| formula | space group | case | functional | remark | result |
|---|---|---|---|---|---|
| α-quartz SiO2 | P3221 | B on Si's site next to Mg on Si's site, in its lowest form at each charge | DD-r2SCAN | not checked against measurements | relaxation volume (charge -1, Fermi level at the valence band top) 17.7 Å³; relaxation volume (charge -1, Fermi level at the conduction band bottom) -3.0 Å³; slope of the formation energy with tensile biaxial strain in the (001) plane (charge -1, Fermi level at the valence band top) -72 meV/%; slope of the formation energy with tensile strain under uniaxial stress along [100] (charge -1, Fermi level at the valence band top, minimum over orientations) -79 meV/%; slope of the formation energy with tensile strain under uniaxial stress along [100] (charge -1, Fermi level at the valence band top, maximum over orientations) 6 meV/% |
| amorphous ternary oxide containing gallium and zinc in a mole ratio of 1 to 1 | - | Ga atom (neighbours O at 1.84, 1.84 and 1.87 Å; nearest metal Ga at 3.02 Å; 2.84 Å from the defect) with the most spin in its sphere at an O vacancy holding one H (charge 0; as H on metal; the missing O was bonded to 2 Ga and 2 Zn; nearest metals Zn at 1.8 Å, Ga at 2.1 Å, Zn at 2.6 Å, Ga at 2.8 Å and Zn at 3.1 Å) | HSE06 on r2SCAN geometries | a learned potential made the glass; it may ionize in a larger cell; this form is never the stable one in HSE06 | net s spin on the atom (in its PAW sphere) 0.135 electrons; net p spin on the atom (in its PAW sphere) 0.092 electrons; net d spin on the atom (in its PAW sphere) 0.006 electrons |